Computed values

Within r2SCAN with semicore states, an O atom (bonded to 3 In and 1 Ga at 1.85 to 2.29 Å) in non-crystalline InGaZnO4 formed by cooling at 3 kelvin per picosecond (defect-free, quenched sample 5) (remark: such values missed their lab check; a learned potential made the glass) is found to have a ¹⁷O quadrupolar coupling constant C_Q of 2.99 MHz.